[SevenNet-0+D3(BJ) (machine-learned potential)] ScSbTi₄O₁₁ (Cm) (remark: doubtful: the cell and its end members may not have kept one structure): alloy formation enthalpy from the C2/m parent compounds Sc₂Ti₄O₁₁ and Sb₂Ti₄O₁₁ = 10.03 meV/atom